DFT results

Task: estimate the r2SCAN meta-GGA result for calcium metavanadate [C2/m].
Answer: lattice contribution to the thermal conductivity at 300 K, maximized over direction (Boltzmann equation, r2SCAN functional) 6.77 W/mK

Task: estimate the r2SCAN meta-GGA result for Be5Te3Se2 [C2] (temperature: 300).
Answer: lattice contribution to the thermal conductivity at 300 K, maximized over direction (Boltzmann equation, r2SCAN functional) 37.64 W/mK, isotope-pure κph at T = 300 K, averaged over directions (BTE, r2SCAN) 50.38 W/mK, four-phonon contribution to the total scattering rate of heat-carrying phonons at 300 K (BTE, r2SCAN) 5.3 %, phonon MFP at 50% of cumulative κL at 300 K from the Boltzmann transport equation with r2SCAN 191.6 nm, BTE-calculated LTC along the a axis at 300 K using r2SCAN 35.09 W/mK and r2SCAN lattice thermal conductivity κL in the b direction at 300 K from the phonon Boltzmann equation 34.31 W/mK